Within r2SCAN+rVV10, a t-Hf0.5Zr0.5O2 (100) slab in vacuum (P42/nmc, 8 cation layers) (hkl for a 3.6 × 3.6 × 5.2 Å cell, Hf/Zr planes alternating, 3 × (O → 2 F) per face per 37 Å²) (remark: not checked against measurements; it may have no barrier to the lower form; only metastable) is found to have a cation layer 1–2 spacing change vs. bulk (layer 1 on the higher-E_vac side) of 10.1 %, a cation layer 2–3 spacing change vs. bulk (layer 1 on the higher-E_vac side) of -2.2 %, a cation layer 3–4 spacing change vs. bulk (layer 1 on the higher-E_vac side) of 1.2 %, a cation layer 4–5 spacing change vs. bulk (layer 1 on the higher-E_vac side) of 1.8 %, a cation layer 5–6 spacing change vs. bulk (layer 1 on the higher-E_vac side) of -4.7 % and a cation layer 6–7 spacing change vs. bulk (layer 1 on the higher-E_vac side) of 10.8 %.

a freestanding (011)-oriented ZrO2 thin film 12 cation layers thick, cut from the ferroelectric orthorhombic Pca2_1 phase (c-axis polarization, per 38 Å² cell: 1 extra OH⁻ on the positive side, 1 extra H⁺ on the negative side) was studied in r2SCAN+rVV10 (remark: not checked against measurements), where its interlayer relaxation between cation layers 1 and 2 relative to the bulk (numbered from the positive polar surface) equals -22.5 %, its interlayer relaxation between cation layers 2 and 3 relative to the bulk (numbered from the positive polar surface) equals 10.9 %, its interlayer relaxation between cation layers 3 and 4 relative to the bulk (numbered from the positive polar surface) equals -3.0 %, its interlayer relaxation between cation layers 4 and 5 relative to the bulk (numbered from the positive polar surface) equals 1.8 %, its interlayer relaxation between cation layers 5 and 6 relative to the bulk (numbered from the positive polar surface) equals -0.9 % and its interlayer relaxation between cation layers 6 and 7 relative to the bulk (numbered from the positive polar surface) equals 0.4 %.

a freestanding (010) film of orthorhombic TiO2 (brookite, space group Pbca) with a thickness of 6 cation layers (bare slab, Miller indices for a 9.2 × 5.4 × 5.1 Å cell) was studied in r2SCAN+rVV10 (remark: this method missed its lab check), where its interlayer relaxation between cation layers 1 and 2 relative to the bulk (numbered from the surface, averaged over both faces) equals -1.1 %, its interlayer relaxation between cation layers 2 and 3 relative to the bulk (numbered from the surface, averaged over both faces) equals 0.0 % and its interlayer relaxation between cation layers 3 and 4 relative to the bulk (numbered from the surface, averaged over both faces) equals -0.1 %.

Within r2SCAN+rVV10, a freestanding (010)-oriented HfO2 thin film 6 cation layers thick, cut from the ferroelectric orthorhombic Pca2_1 phase (polar axis ∥ c, double-sided NH3 adsorption at 1 per 26 Å² per face) (remark: not checked against measurements) is found to have an interlayer relaxation between cation layers 1 and 2 relative to the bulk (numbered from the surface, averaged over both faces) of -2.6 %, an interlayer relaxation between cation layers 2 and 3 relative to the bulk (numbered from the surface, averaged over both faces) of 0.4 % and an interlayer relaxation between cation layers 3 and 4 relative to the bulk (numbered from the surface, averaged over both faces) of -0.5 %.

Within r2SCAN+rVV10, an unsupported w-GaN(11-20) film (P6_3mc, 8 cation layers) (adsorbate-free) (remark: this method missed its lab check) is found to have an interlayer relaxation between cation layers 1 and 2 relative to the bulk (numbered from the surface, averaged over both faces) of -16.1 %, an interlayer relaxation between cation layers 2 and 3 relative to the bulk (numbered from the surface, averaged over both faces) of 4.1 %, an interlayer relaxation between cation layers 3 and 4 relative to the bulk (numbered from the surface, averaged over both faces) of -1.4 % and an interlayer relaxation between cation layers 4 and 5 relative to the bulk (numbered from the surface, averaged over both faces) of 0.8 %.

an unsupported w-ZnO(11-20) film (P6_3mc, 10 cation layers) (HCl adsorbed on both faces, 1 per 29 Å² on each) was studied in r2SCAN+rVV10 (remark: not checked against measurements), where its interlayer relaxation between cation layers 1 and 2 relative to the bulk (numbered from the surface, averaged over both faces) equals -2.1 %, its interlayer relaxation between cation layers 2 and 3 relative to the bulk (numbered from the surface, averaged over both faces) equals 0.1 %, its interlayer relaxation between cation layers 3 and 4 relative to the bulk (numbered from the surface, averaged over both faces) equals 0.1 %, its interlayer relaxation between cation layers 4 and 5 relative to the bulk (numbered from the surface, averaged over both faces) equals -0.1 % and its interlayer relaxation between cation layers 5 and 6 relative to the bulk (numbered from the surface, averaged over both faces) equals 0.2 %.